HSE06 gives neutral interstitial Pd in SrPdP (P6̄m2) (24-atom supercell) (remark: doubtful) an electronic DOS in a window of about ±0.4 eV centered on the Fermi energy of 0.288 states/eV per atom.

HISS predicts that Y₇Ni₂Te₂ (Imm2) has an average volume per atom of 26.7 Å³ per atom.

HSE06 predicts that a Ge dopant on a P site in lacroixite (NaAlPO₄F) (substituted fraction x = 1/4) has a calculated largest gap near E_F of 5.551 eV, a calculated occupied-unoccupied gap of 1.487 eV, a total spin moment per cell of 1 μ_B and a highest spin moment of any atom of 0.411 μ_B.

r2SCAN predicts that a Bi dopant on a Zn site in BeZnSi₂P₄ (I4̄) (substituted fraction x = 1/5) has a substitutional energy of 4.04 eV.